According to r2SCAN+rVV10, Na2CaCdSb2 (Pmc21) has an electron effective mass along [100] of 0.13 m_e, an electron effective mass me* along the c direction of 0.17 m_e and an electron mass parallel to the b-axis of 0.25 m_e. At the DFT (r2SCAN) level, Ag3SiF7 (Cm, #8) shows a bulk modulus divided by modulus of rigidity of 4.09, a longitudinal speed of sound of 3.12 km s⁻¹, a transverse wave speed cT of 1.34 km s⁻¹, a Debye-averaged speed of sound of 1.51 km s⁻¹, a θD of 192 K and a glass limit of κ_lat of 0.59 W m-1 K-1. At the DFT (r2SCAN) level, ScNb5Ru6 (P2/m, #10) shows a mean Bader charge on scandium atoms of 1.52 e, a mean Bader charge on niobium atoms of 1.12 e and a mean Bader charge on ruthenium atoms of -1.19 e. At the DFT (r2SCAN) level, La3Rh2Al4 (C2/m, #12) shows a spectral reflectance R(λ) at 450 nm of 50 %, a spectral reflectance R(λ) at 550 nm of 54 %, a spectral reflectance R(λ) at 633 nm of 57 % and a spectral reflectance R(λ) at 650 nm of 58 %.